Calculated properties

formula & theory & reflectance (λ = 450 nm) [%] & reflectance (λ = 550 nm) [%] & reflectance (λ = 633 nm) [%] & reflectance (λ = 650 nm) [%] \\
\hline
cubic Laves phase Ni2Pu & r2SCAN & 56 & 55 & 62 & 63 \\